DFT results

ReOsB3 [Pnnm] | r2SCAN | shear modulus μ: 262 GPa | E-modulus: 632 GPa
Ni3Ga2Al [P6/mmm] | r2SCAN | crystallographic density Dx: 6.87 g/cm3 | formation energy ΔEcp relative to the most competing phases: 65 meV per atom | atomisation energy per atom: 4.30 eV per atom | density of states at the Fermi energy: 0.36 per eV per atom